| formula | case | functional | remark | result |
|---|---|---|---|---|
| bare TiO$_{2}$(110) in the rutile structure | ordered monolayer of the alcohol C10H5F17O (R-OH → RO* + H*, R = 1H,1H,2H,2H-perfluorodecyl, H* on a surface anion), grafting density 3.49 molecules/nm², 2 per simulation cell | r²SCAN+rVV10 on rev-vdW-DF2 geometries | this kind of calculation missed its lab check; sensitive to the slab's thickness; such changes were mostly too negative; protons moved, so the layer isn't quite the equation's product | change in work function on coating (the step in the vacuum level, with no band bending) -0.16 eV |
| bare MgO(100) | ordered monolayer of the phosphonic acid C6H7O3P (R-PO(OH)2 → RPO3H* + H*, R = phenyl, H* on a surface anion), 4.55 molecules per nm², 2 per cell | rev-vdW-DF2 | this kind of calculation missed its lab check; such changes were mostly too negative; protons moved, so the layer isn't quite the equation's product; the molecules pull a cation off the surface, and may etch it | change in work function on coating (the step in the vacuum level, with no band bending) -0.83 eV |
| clean AlN(10$\bar{1}$0) surface | ordered monolayer of the carboxylic acid C7H5F9O2 (R-COOH → RCOO* + H*, R = 1H,1H,2H,2H-perfluorohexyl, H* on a surface anion), grafting density 3.24 molecules/nm², 1 per simulation cell | BEEF-vdW on rev-vdW-DF2 geometries | this kind of calculation missed its lab check; such changes were mostly too negative | change in work function on coating (the step in the vacuum level, with no band bending) 0.05 eV |
| bare Al(111) | ordered monolayer of the phosphonic acid C6H7O3P (R-PO(OH)2 → RPO3H* + ½ H2, R = phenyl), 4.84 molecules per nm², 2 per cell | optB88-vdW on rev-vdW-DF2 geometries | this kind of calculation missed its lab check; such changes were mostly too negative; noisy by about 0.05 eV; a thicker slab binds a little more weakly | change in work function on coating -1.95 eV |
| bare Ta(110) substrate | ordered monolayer of the amine C18H39N (R-NH2 → RNH2*, R = octadecyl), grafting density 5.21 molecules/nm², 2 per simulation cell | r²SCAN+rVV10 on rev-vdW-DF2 geometries | this kind of calculation missed its lab check; such changes were mostly too negative | change in work function on coating -3.25 eV |
| bare Ag(111) | ordered monolayer of the carboxylic acid C7HF5O2 (R-COOH → RCOO* + ½ H2, R = pentafluorophenyl), 3.47 molecules per nm², 2 per cell | r²SCAN+rVV10 on rev-vdW-DF2 geometries | this kind of calculation missed its lab check; such changes were mostly too negative | change in work function on coating 1.12 eV |
| bare Rh(111) substrate | ordered monolayer of the sulfonic acid C8H18O3S (R-SO3H → RSO3* + ½ H2, R = octyl), grafting density 4.02 molecules/nm², 1 per simulation cell | r²SCAN+rVV10 on rev-vdW-DF2 geometries | this kind of calculation missed its lab check; such changes were mostly too negative | change in work function on coating -2.58 eV |
| bare Mo(110) substrate | ordered monolayer of the phosphonic acid C6H2F5O3P (R-PO(OH)2 → RPO3H* + ½ H2, R = pentafluorophenyl), grafting density 3.58 molecules/nm², 2 per simulation cell | BEEF-vdW on rev-vdW-DF2 geometries | this kind of calculation missed its lab check; such changes were mostly too negative | change in work function on coating -0.61 eV |
| bare WC(0001), ending in W | ordered monolayer of the carboxylic acid C19H38O2 (R-COOH → RCOO* + ½ H2, R = octadecyl), grafting density 5.47 molecules/nm², 2 per simulation cell | rev-vdW-DF2 | this kind of calculation missed its lab check; such changes were mostly too negative; a carboxylate has bent over, and binds through its carbon too | change in work function on coating -1.22 eV |
| bare Ir(111) | ordered monolayer of the amine C8H19N (R-NH2 → RNH2*, R = octyl), 4.49 molecules per nm², 2 per cell | optB88-vdW on rev-vdW-DF2 geometries | this kind of calculation missed its lab check; such changes were mostly too negative; noisy by about 0.05 eV | change in work function on coating -3.38 eV |
| (0001) surface of β-Si$_{3}$N$_{4}$ with OH and NH coverages of 6.0 and 6.0 nm⁻² | ordered monolayer of the silanetriol C11H27NO3Si (O-H* + R-Si(OH)3 → O-Si(OH)2R* + H2O, R = 11-aminoundecyl), grafting density 4 molecules/nm², 2 per simulation cell | r²SCAN+rVV10 on rev-vdW-DF2 geometries | this kind of calculation missed its lab check; such changes were mostly too negative; the silanes aren't cross-linked | change in work function on coating (the step in the vacuum level, with no band bending) -1.23 eV |
| bare Co(0001) substrate | ordered monolayer of the thiol C18H38S (R-SH → RS* + ½ H2, R = octadecyl), grafting density 5.44 molecules/nm², 2 per simulation cell | BEEF-vdW on rev-vdW-DF2 geometries | this kind of calculation missed its lab check; such changes were mostly too negative | change in work function on coating -1.57 eV |
| clean TiC(100) surface | ordered monolayer of the phosphonic acid C4H11O3P (R-PO(OH)2 → RPO3H* + ½ H2, R = butyl), grafting density 3.57 molecules/nm², 1 per simulation cell | optB88-vdW on rev-vdW-DF2 geometries | this kind of calculation missed its lab check; such changes were mostly too negative; noisy by about 0.05 eV | change in work function on coating -0.16 eV |
| bare CoSi2(111), ending in a Si-Co-Si trilayer | ordered monolayer of the amine C8H19N (R-NH2 → RNH2*, R = octyl), grafting density 4.1 molecules/nm², 2 per simulation cell | optB88-vdW on rev-vdW-DF2 geometries | this kind of calculation missed its lab check; such changes were mostly too negative; noisy by about 0.05 eV; not every molecule is bonded to the surface | change in work function on coating -2.41 eV |
| bare monoclinic HfO2(001) | ordered monolayer of the carboxylic acid C8H8O2 (R-COOH → RCOO* + H*, R = benzyl, H* on a surface anion), 2.53 molecules per nm², 2 per cell | BEEF-vdW on rev-vdW-DF2 geometries | this kind of calculation missed its lab check; such changes were mostly too negative; the surface may rebuild to a lower form; includes a rearrangement of the surface | change in work function on coating (the step in the vacuum level, with no band bending) -1.44 eV |
| bare Pt(111) substrate | ordered monolayer of the carboxylic acid C13H26O2 (R-COOH → RCOO* + ½ H2, R = dodecyl), grafting density 3.75 molecules/nm², 1 per simulation cell | optB88-vdW on rev-vdW-DF2 geometries | this kind of calculation missed its lab check; such changes were mostly too negative; noisy by about 0.05 eV | change in work function on coating -1.81 eV |
| adsorbate-free monoclinic ZrO$_{2}$($\bar{1}$11) surface | ordered monolayer of the carboxylic acid C12H24O3 (R-COOH → RCOO* + H*, R = 11-hydroxyundecyl, H* on a surface anion), grafting density 4.51 molecules/nm², 2 per simulation cell | rev-vdW-DF2 | this kind of calculation missed its lab check; such changes were mostly too negative | change in work function on coating (the step in the vacuum level, with no band bending) -1.27 eV |
| clean wz-ZnO(10$\bar{1}$0) surface | ordered monolayer of the carboxylic acid C11H5F17O2 (R-COOH → RCOO* + H*, R = 1H,1H,2H,2H-perfluorodecyl, H* on a surface anion), grafting density 2.39 molecules/nm², 2 per simulation cell | optB88-vdW on rev-vdW-DF2 geometries | this kind of calculation missed its lab check; such changes were mostly too negative | change in work function on coating (the step in the vacuum level, with no band bending) 0.11 eV |
| bare Ti(0001) substrate | ordered monolayer of the phosphonic acid C8H19O3P (R-PO(OH)2 → RPO3H* + ½ H2, R = octyl), grafting density 4.49 molecules/nm², 1 per simulation cell | optB88-vdW on rev-vdW-DF2 geometries | this kind of calculation missed its lab check; r2SCAN+rVV10's magnetism here may be an artefact; such changes were mostly too negative; noisy by about 0.05 eV; without spin, though the layer may be magnetic | change in work function on coating -2.13 eV |
| bare Nb(110) substrate | ordered monolayer of the thiol C8H18S (R-SH → RS* + ½ H2, R = octyl), grafting density 4.34 molecules/nm², 1 per simulation cell | BEEF-vdW on rev-vdW-DF2 geometries | this kind of calculation missed its lab check; such changes were mostly too negative | change in work function on coating -2.02 eV |
| H-passivated diamond(111) surface, with every outermost C atom capped by one H | ordered monolayer of the alkyne C10H18 (C-H* + R-C≡CH → C-CH=CHR*, R = octyl), grafting density 4.56 molecules/nm², 1 per simulation cell | BEEF-vdW on rev-vdW-DF2 geometries | this kind of calculation missed its lab check; such changes were mostly too negative | change in work function on coating (the step in the vacuum level, with no band bending) -0.47 eV |
| bare GaN(10-10) | ordered monolayer of the thiol C7H8S (R-SH → RS* + H*, R = benzyl, H* on a surface anion), 4.06 molecules per nm², 2 per cell | rev-vdW-DF2 | this kind of calculation missed its lab check; such changes were mostly too negative | change in work function on coating (the step in the vacuum level, with no band bending) -0.91 eV |
| bare NiAl(110) | ordered monolayer of the phosphonic acid C6H7O3P (R-PO(OH)2 → RPO3H* + ½ H2, R = phenyl), 4.33 molecules per nm², 2 per cell | optB88-vdW on rev-vdW-DF2 geometries | this kind of calculation missed its lab check; such changes were mostly too negative; noisy by about 0.05 eV | change in work function on coating -2.00 eV |
| bare Ni(111) substrate | ordered monolayer of the phosphonic acid C11H25O3P (R-PO(OH)2 → RPO3H* + ½ H2, R = undecyl), grafting density 3.21 molecules/nm², 1 per simulation cell | rev-vdW-DF2 | this kind of calculation missed its lab check; such changes were mostly too negative | change in work function on coating -1.19 eV |
| bare rutile SnO2(110) | ordered monolayer of the carboxylic acid C13H23F3O2 (R-COOH → RCOO* + H*, R = 12,12,12-trifluorododecyl, H* on a surface anion), 2.33 molecules per nm², 1 per cell | optB88-vdW on rev-vdW-DF2 geometries | this kind of calculation missed its lab check; sensitive to the slab's thickness; such changes were mostly too negative | change in work function on coating (the step in the vacuum level, with no band bending) -1.06 eV |
| Si(111), with one OH on each top Si atom | ordered monolayer of the aminosilane C22H49NSi (O-H* + R-SiMe2(NMe2) → O-SiMe2R* + HNMe2, R = octadecyl), grafting density 3.13 molecules/nm², 2 per simulation cell | r²SCAN+rVV10 on rev-vdW-DF2 geometries | this kind of calculation missed its lab check; such changes were mostly too negative | change in work function on coating (the step in the vacuum level, with no band bending) -0.26 eV |
| clean RuAl(110) surface | ordered monolayer of the carboxylic acid C3H6O2 (R-COOH → RCOO* + ½ H2, R = ethyl), grafting density 3.99 molecules/nm², 1 per simulation cell | optB88-vdW on rev-vdW-DF2 geometries | this kind of calculation missed its lab check; r2SCAN+rVV10's magnetism here may be an artefact; such changes were mostly too negative; noisy by about 0.05 eV | change in work function on coating -1.14 eV |
| clean TiN(100) surface | ordered monolayer of the carboxylic acid C7H5F9O2 (R-COOH → RCOO* + ½ H2, R = 1H,1H,2H,2H-perfluorohexyl), grafting density 2.8 molecules/nm², 1 per simulation cell | r²SCAN+rVV10 on rev-vdW-DF2 geometries | this kind of calculation missed its lab check; such changes were mostly too negative | change in work function on coating 0.84 eV |
| bare Pd(111) substrate | ordered monolayer of the phosphonic acid C8H19O3P (R-PO(OH)2 → RPO3H* + ½ H2, R = octyl), grafting density 3.81 molecules/nm², 1 per simulation cell | r²SCAN+rVV10 on rev-vdW-DF2 geometries | this kind of calculation missed its lab check; r2SCAN+rVV10's magnetism here may be an artefact; such changes were mostly too negative; without spin, though the layer may be magnetic | change in work function on coating -1.09 eV |
| pristine Ta-terminated θ-TaN (0001) surface | ordered monolayer of the thiol C10H5F17S (R-SH → RS* + ½ H2, R = 1H,1H,2H,2H-perfluorodecyl), grafting density 2.69 molecules/nm², 1 per simulation cell | optB88-vdW on rev-vdW-DF2 geometries | this kind of calculation missed its lab check; such changes were mostly too negative; noisy by about 0.05 eV | change in work function on coating -0.75 eV |
| bare Au(111) substrate | ordered monolayer of the amine C18H39N (R-NH2 → RNH2*, R = octadecyl), grafting density 4.58 molecules/nm², 1 per simulation cell | r²SCAN+rVV10 on rev-vdW-DF2 geometries | this kind of calculation missed its lab check; such changes were mostly too negative; without the herringbone reconstruction | change in work function on coating -2.62 eV |
| bare tetragonal SrTiO3(001), TiO2-ended | ordered monolayer of the sulfonic acid C4H10O3S (R-SO3H → RSO3* + H*, R = butyl, H* on a surface anion), 3.3 molecules per nm², 1 per cell | r²SCAN+rVV10 on rev-vdW-DF2 geometries | this kind of calculation missed its lab check; such changes were mostly too negative | change in work function on coating (the step in the vacuum level, with no band bending) 0.67 eV |